## diamond(100)-(2×1), with one H on each dimer atom, after replacing 11.9 H per nm² by F, removal of one surface atom as CF(g), periodic surface cell, 1.01 nm² in area
rev-vdW-DF2//r²SCAN+rVV10 results
remark: not checked against measurements; an upper bound
E_removal (easiest site found, any ligands from the surface): 8.66 eV

## Cl-covered Rh(111) at a coverage of 12.1 Cl atoms/nm², starting from the clean surface, removal of one surface atom as RhCl2(g), periodic surface cell, 0.75 nm² in area
rev-vdW-DF2//r²SCAN+rVV10 results
remark: not checked against measurements; a rebuilt layer, which a real surface needn't reach; an upper bound; r2SCAN+rVV10's magnetism here may be an artefact
E_removal (easiest site found, any ligands from the surface): 2.72 eV

## Ge(111), with one Cl on each top Ge atom, after adsorbing 3.2 Cl per nm², removal of one surface atom as GeCl2(g), 1.25 nm² cell
r²SCAN+rVV10 results
remark: not checked against measurements; a rebuilt layer, which a real surface needn't reach; an upper bound
E_removal (easiest site found, any ligands from the surface): 0.94 eV

## Si(111) surface, reconstructed (2×2) with adatoms and rest atoms and initially bare, after adsorbing 7.8 HCl per square nanometre, removal of one surface atom as SiCl4(g), periodic surface cell, 1.53 nm² in area
RPBE//r²SCAN+rVV10 results
remark: not checked against measurements; a rebuilt layer, which a real surface needn't reach; an upper bound
E_removal (easiest site found, any ligands from the surface): 0.05 eV

## initially bare 4H-SiC(11-20) after adsorption of 22.4 F per nm², removal of one surface atom as CF4(g), periodic surface cell, 1.07 nm² in area
r²SCAN+rVV10 results
remark: not checked against measurements; a rebuilt layer, which a real surface needn't reach; an upper bound
E_removal (easiest site found, any ligands from the surface): 8.80 eV